crystal, symmetry, system, method, remark, net spin moment of the cell [μB], largest spin moment on one atom [μB]
In4Ga3P2As5, R3m, "neutral arsenic vacancy (site 1 of 5), 42-atom simulation cell", PBEsol, "doubtful: the moment doesn't fit the electron count, so bands are partly filled on this k-mesh", 0.750, 0.065